First-principles data

| compound | system | functional | remark | result |
|---|---|---|---|---|
| the product complex of the gas-phase ligand exchange In(CH3)3 + SiCl4 → In(CH3)2Cl + SiCl3CH3 | singlet | ωB97X-D3(BJ) | - | Si-C distance (bond that the reaction forms) 1.83 Å; Si-C Mayer bond order (bond that the reaction forms) 1.20 |
| gaseous Si(CH2Ph)Cl3⁻ | doublet, anion of: (benzyl)trichlorosilane | ωB97X-D3(BJ) | - | Si-C distance (center to ligand) 1.906 Å; shortest Si-Cl distance (center to ligand) 2.122 Å; longest Si-Cl distance (center to ligand) 2.276 Å; smallest C-Si-Cl angle 96 degrees; largest C-Si-Cl angle 102 degrees; smallest Cl-Si-Cl angle 98 degrees |
| the transition state of the gas-phase silylation Al(CH3CH(CH3)O)(CH3)2 + Si2H6 → Al(CH3CH(CH3)O)(SiH3)(CH3) + SiH3CH3 | singlet path | ωB97X-D3(BJ) | - | Si-C distance (forming bond) 2.18 Å; Si-C Mayer bond order (forming bond) 0.57 |
| intermediate in the aqueous cleavage of the Si-C bond of Si(CH2SiH3)F2-CH2SiH3 (a cluster model of SiC or SiCO) by acid hydrolysis with H3O⁺ | 3 further explicit waters, etchant at 1 mol/L, direct path with no adduct; at this point: with the bond whole | B3LYP-D4/C-PCM | - | Si-C distance (bond to the leaving group) 1.914 Å |
| gaseous Si(CH2Ph)(OMe)3⁺ | doublet, cation of: (benzyl)trimethoxysilane | ωB97X-D3(BJ) | - | Si-C distance (center to ligand) 1.949 Å; Si-O distance (center to ligand) 1.611 Å; smallest C-Si-O angle 102 degrees; largest C-Si-O angle 109 degrees; smallest O-Si-O angle 110 degrees; largest O-Si-O angle 116 degrees |
| the first transition state in the aqueous cleavage of the Si-C bond of Si(OSiH3)2(OH)-CH3 (a cluster model of a low-k organosilicate) by water | 3 further explicit waters, in pure water, associative path; at this point: Si-O forms and 2 H transfers | B3LYP-D4/C-PCM | - | Si-C distance (bond to the leaving group) 1.880 Å; magnitude of the imaginary frequency 681 cm-1; Si-O distance (forming bond) 1.833 Å; angle between the forming bond and the bond to the leaving group 93 degrees |
| first transition state in the aqueous cleavage of the Si-C bond of Si(OH)3-CH2CH2SiH3 (a cluster model of SiC or SiCO) by acid hydrolysis with H3O⁺ | 3 further explicit waters, etchant at 1 mol/L, dissociative path; at this point: Si-C breaks and 2 H transfers | B3LYP-D4/C-PCM | - | Si-C distance (bond to the leaving group) 2.008 Å; magnitude of the imaginary frequency 748 cm-1 |
| gaseous SiMe2(NMe2)2 | - | PBE0-D3(BJ) | - | Si-C distance (centre to ligand) 1.873 Å; Si-N distance (centre to ligand) 1.725 Å; intrinsic atomic orbital charge on the central Si 1.36 e; Bader charge on the central Si 3.01 e |
| gaseous Si(CF3)4 | - | PBE0-D3(BJ) | - | Si-C distance (centre to ligand) 1.935 Å; intrinsic atomic orbital charge on the central Si 0.87 e; Bader charge on the central Si 2.73 e |
| transition state of the gas-phase reaction Al(CH3CH(CH3)O)(CH3)2 + cyclo[CH2SiH2CH2SiH2] → Al(CH2SiH2CH2SiH2CH3)(CH3CH(CH3)O)(CH3) | singlet path; second reactant: a molecular model of a carbosilane ring of two Si; surface modeled: a low-k organosilicate | ωB97X-D3(BJ) | another of the model's groups binds in the highest saddle, which may lie too low | Si-C distance (forming bond) 2.29 Å; Si-C Mayer bond order (forming bond) 0.51 |
| saddle point for the gas-phase SiH(CH3)3 + HI → SiHI(CH3)2 + CH4 protonolysis reaction | on the singlet potential energy surface | ωB97X-D3(BJ) | - | Si-C distance (breaking bond) 2.14 Å; Si-C Mayer bond order (breaking bond) 0.60; H-I distance (breaking bond) 2.17 Å; H-I Mayer bond order (breaking bond) 0.40; Si-I distance (forming bond) 3.28 Å; Si-I Mayer bond order (forming bond) 0.17 |
| gas-phase reaction Ru(C2H5)Cp(CO)2 + SiH(NH2)3 → RuH(C2H5)(CO)2 + Si(NH2)3(cyclo[CHCHCHCHCH]) | second reactant: a molecular model of a hydride on nitride; surface modeled: silicon nitride | ωB97X-D3(BJ) | - | Si-C distance (new bond in the second product) 1.91 Å; Si-C Mayer bond order (new bond in the second product) 0.92; Hirshfeld charge on the Si in the second product 0.45 e |
| second transition state in the aqueous cleavage of the Si-C bond of Si(OH)3-CH3 (a cluster model of a low-k organosilicate) by HF2⁻ | 3 further explicit waters, etchant at 1 mol/L, associative path; at this point: Si-C breaks and H transfer | B3LYP-D4/C-PCM | - | Si-C distance (bond to the leaving group) 2.134 Å; magnitude of the imaginary frequency 1147 cm-1 |
| first intermediate in the aqueous cleavage of the Si-C bond of SiF3-CH3 (a cluster model of a low-k organosilicate) by NH2O⁻ | 3 further explicit waters, etchant at 1 mol/L, associative path; at this point: adduct | B3LYP-D4/C-PCM | - | Si-C distance (bond to the leaving group) 1.867 Å; Si-O distance (new bond) 1.667 Å; angle between the new bond and the bond to the leaving group 123 degrees |
| the first transition state in the aqueous cleavage of the Si-C bond of Si(OH)3-CH3 (a cluster model of a low-k organosilicate) by two HF | 3 further explicit waters, etchant at 1 mol/L, its parts already together, associative path; at this point: Si-F forms | B3LYP-D4/C-PCM | - | Si-C distance (bond to the leaving group) 1.855 Å; magnitude of the imaginary frequency 138 cm-1; Si-F distance (forming bond) 2.188 Å; angle between the forming bond and the bond to the leaving group 85 degrees |
| an intermediate of the gas-phase silylation Ir(CH2CHCH2)(CO)3 + Si2H6 → Ir(SiH3)(CO)3 + SiH3CH2CHCH2 | singlet, whose only reacting bonds are the old Ir-C and the new Ir-Si | ωB97X-D3(BJ) | - | Si-C distance (bond that the reaction forms) 3.03 Å; Si-C Mayer bond order (bond that the reaction forms) 0.10 |
| gaseous SiMe(NH2)3⁺ | doublet, cation of: triamino(methyl)silane | ωB97X-D3(BJ) | - | Si-C distance 1.828 Å; shortest Si-N distance (center to ligand) 1.672 Å; longest Si-N distance (center to ligand) 1.764 Å; smallest C-Si-N angle 112 degrees; largest C-Si-N angle 117 degrees; smallest N-Si-N angle 88 degrees |
| transition structure for formation of RhCl(CO)2 and SiH2ClCH2CHCH2 via gas-phase ligand exchange of Rh(CH2CHCH2)(CO)2 with SiH2Cl2 | step 2 of the 2-step singlet mechanism | ωB97X-D3(BJ) | - | Si-C distance (bond that the reaction forms) 2.06 Å; Si-C Mayer bond order (bond that the reaction forms) 0.75 |
| gaseous CH2SiH3⁺ | singlet, rearranged, cation of: silylmethyl radical | ωB97X-D3(BJ) | - | Si-C distance 1.810 Å; shortest C-H distance 1.093 Å; shortest Si-H distance 1.470 Å |
| first transition state in the aqueous cleavage of the Si-C bond of Si(CH2SiH3)2F-CH2SiH3 (a cluster model of SiC or SiCO) by F⁻ | 3 further explicit waters, etchant at 1 mol/L, associative path; at this point: Si-F forms | B3LYP-D4/C-PCM | - | Si-C distance (bond to the leaving group) 1.874 Å; magnitude of the imaginary frequency 86 cm-1; Si-F distance (forming bond) 2.330 Å; angle between the forming bond and the bond to the leaving group 83 degrees |
| gaseous SiMe2(NH2) | name: amidodimethylsilicon | ωB97X-D3(BJ) | - | Si-C distance (center to ligand) 1.881 Å; Si-N distance 1.737 Å; C-Si-C angle 111 degrees; C-Si-N angle 107 degrees |
| gaseous Si(vinyl)F3⁺ | doublet, cation of: trifluoro(vinyl)silane | ωB97X-D3(BJ) | - | Si-C distance (center to ligand) 1.926 Å; Si-F distance (center to ligand) 1.554 Å; C-Si-F angle 105 degrees; smallest F-Si-F angle 113 degrees; largest F-Si-F angle 114 degrees |
| first intermediate in the aqueous cleavage of the Si-C bond of Si(OSiH3)2(OH)-CH3 (a cluster model of a low-k organosilicate) by acid hydrolysis with H3O⁺ | 3 further explicit waters, etchant at 1 mol/L, dissociative path; at this point: with the bond broken and nothing in its place | B3LYP-D4/C-PCM | - | Si-C distance (bond to the leaving group) 2.941 Å |
| transition state in the aqueous cleavage of the Si-C bond of Si(OH)3-CH2Cl (a cluster model of a low-k film, as made or after a plasma) by acid hydrolysis with H3O⁺ | 3 further explicit waters, etchant at 1 mol/L, direct path with no adduct; at this point: Si-O forms, Si-C breaks and 2 H transfers | B3LYP-D4/C-PCM | - | Si-C distance (bond to the leaving group) 2.299 Å; magnitude of the imaginary frequency 1324 cm-1; Si-O distance (forming bond) 1.834 Å; angle between the forming bond and the bond to the leaving group 174 degrees |